DFT results

- Al₃Na₃P₄O₁₆ in R3̄: a learned potential, on a structure that the potential relaxed and DFT didn't V_MLIP (MLIP-relaxed geometry, not DFT-relaxed) 10.72 Å^3/atom, MLFF formation energy E_form of the MLFF-optimised structure without DFT re-optimisation -2.841 eV/atom, MLIP energy above competing phases (MLIP-relaxed structure, no DFT relaxation) 52 meV per atom
- V3GaB5 in P-3m1: a learned potential, on a structure that the potential relaxed and DFT didn't V_MLIP (MLIP-relaxed geometry, not DFT-relaxed) 9.14 Å^3/atom, MLFF formation energy E_form of the MLFF-optimised structure without DFT re-optimisation -0.647 eV/atom, MLIP energy above competing phases (MLIP-relaxed structure, no DFT relaxation) 27 meV per atom
- Ni₄W₂Cs₃As₆ in I4/mmm: a learned potential, on a structure that the potential relaxed and DFT didn't V_MLIP (MLIP-relaxed geometry, not DFT-relaxed) 22.52 Å^3/atom, MLFF formation energy E_form of the MLFF-optimised structure without DFT re-optimisation -0.332 eV/atom, MLIP energy above competing phases (MLIP-relaxed structure, no DFT relaxation) 67 meV per atom
- Ni₂ZrGeSi in P4/nmm: a learned potential, on a structure that the potential relaxed and DFT didn't V_MLIP (MLIP-relaxed geometry, not DFT-relaxed) 14.00 Å^3/atom, MLFF formation energy E_form of the MLFF-optimised structure without DFT re-optimisation -0.712 eV/atom, MLIP energy above competing phases (MLIP-relaxed structure, no DFT relaxation) 30 meV per atom